Calculated properties

Within HSE06, LiCuGa2Se2S2 [C2, no. 5] (remark: without LO-TO splitting) is found to have a top zone-centre optical mode of 384 cm-1.
Within Stillinger-Weber (force field), ordered ZnS0.4Se0.2Te0.4 [I-4m2, no. 119] (remark: without LO-TO splitting) is found to have a top zone-centre optical mode of 425 cm-1.
Within PBEsol, SrTaNO2 [Ima2, no. 46] (remark: without LO-TO splitting) is found to have a top zone-centre optical mode of 969 cm-1.
Within r²SCAN, NbCo4Ga [F-43m] (remark: without LO-TO splitting) is found to have a top zone-centre optical mode of 403 cm-1.